Calculations on Ba4Si2N4Br2ICl (P1) with GGA-PBEsol yield a mean electron mass of 0.43 m_e.